According to r2SCAN+rVV10, wurtzite Zn0.67Mg0.33O with Li on 4.17% of the cation sites and compensating vacancies on 2.08% of the O sites (stress-free, one quasi-random Zn30Mg16Li2O47 cell) has a volume per cation site of 23.48 Å^3, a unit-cell c/a ratio of 1.585 and a mean internal coordinate u of 0.3860.
According to r2SCAN+rVV10, HfO$_2$:Co (Pca2₁, 3.12% cation-site substitution, 1.56% of O sites vacant for charge balance) (mechanically free, single SQS configuration Hf$_{31}$CoO$_{63}$, uniform polarization flip, spacer layers turn polar and polar layers turn into spacers) (remark: another path to the same state is lower) has a cell volume per cation at the saddle point of 35.15 Å^3 and a calculated band gap (at the transition state) of 2.06 eV.
According to r2SCAN+rVV10, HfO$_2$ (polar orthorhombic, No. 29) doped with Y on 12.5% of cation sites and F on 6.25% of anion sites (zero external stress, random alloy modelled by one Hf$_{28}$Y$_4$O$_{60}$F$_4$ SQS) has a volume per cation site of 33.96 Å^3 and a mean polar displacement of the anions from their fluorite sites of 0.280 Å.
According to r2SCAN+rVV10, antipolar orthorhombic (Pbca) Hf0.5Zr0.5O2 with V on 12.5% of the cation sites and N on 6.25% of the anion sites (stress-free, one quasi-random Hf14Zr14V4O60N4 cell) has a volume per cation site of 32.59 Å^3.
According to r2SCAN+rVV10, cation-codoped polar orthorhombic ZrO$_2$ containing Lu (3.12% of cation sites) and Nb (3.12% of cation sites) (zero external stress, single Zr$_{30}$LuNbO$_{64}$ SQS cell, lowest-lying free (unconstrained) switching path found, 32-f.u. cell) has a cell volume per cation at the saddle point of 33.95 Å^3 and a calculated band gap (at the transition state) of 3.81 eV.
At the r2SCAN+rVV10 level, polar orthorhombic (Pca21) HfO2 with Sr on 6.25% of the cation sites and compensating vacancies on 3.12% of the O sites (stress-free, one quasi-random Hf30Sr2O62 cell, lowest unconstrained path found for polarization reversal in 32 formula units) shows a cell volume per cation at the saddle point of 33.29 Å^3 and a calculated band gap (at the transition state) of 4.31 eV.
According to r2SCAN+rVV10, Li+Nb co-substituted rocksalt GaN (cation-site fractions: 8.33% Li, 8.33% Nb) (zero external stress, random alloy modelled by one Ga$_{40}$Li$_4$Nb$_4$N$_{48}$ SQS) has a volume per cation site of 19.07 Å^3.
At the r2SCAN+rVV10 level, La-doped wurtzite Al$_{0.75}$Sc$_{0.25}$N with La on 8.33% of cation sites ((0001) film, 0% biaxial strain, Al$_{32}$Sc$_{12}$La$_4$N$_{48}$ SQS cell, homogeneous polarization switching via the h-BN-like structure) shows a cell volume per cation at the saddle point of 22.06 Å^3, a (c/a)_TS of 1.428 and a calculated band gap (at the transition state) of 1.86 eV.
At the r2SCAN+rVV10 level, polar o-HfO$_2$ with 6.25% of the cations replaced by Te (zero external stress, random alloy modelled by one Hf$_{30}$Te$_2$O$_{64}$ SQS) shows a volume per cation site of 33.45 Å^3 and a mean polar displacement of the anions from their fluorite sites of 0.277 Å.
At the r2SCAN+rVV10 level, HfO$_2$:Gd (Pca2₁, 12.5% cation-site substitution, 3.12% of O sites vacant for charge balance) ((001) film, equibiaxial strain -2%, one SQS realization, cell contents Hf$_{28}$Gd$_4$O$_{62}$) shows a volume per cation site of 33.17 Å^3, a mean polar displacement of the anions from their fluorite sites of 0.248 Å and an average in-plane stress (positive = tensile, negative = compressive) of -9.1 GPa.
At the r2SCAN+rVV10 level, h-BN-like Ga$_{0.75}$Sc$_{0.25}$N with 8.33% Lu substitution on the cation sublattice, layers constrained to be planar (zero external stress, random alloy modelled by one Ga$_{32}$Sc$_{12}$Lu$_4$N$_{48}$ SQS) shows a volume per cation site of 23.82 Å^3 and a unit-cell c/a ratio of 1.323.
According to r2SCAN+rVV10, zinc and niobium co-doped GaN, hexagonal BN-like polymorph with planarity enforced, 25% and 12.5% of cation sites respectively (zero external stress, random alloy modelled by one Ga$_{30}$Zn$_{12}$Nb$_6$N$_{48}$ SQS) has a volume per cation site of 22.93 Å^3 and a unit-cell c/a ratio of 1.402.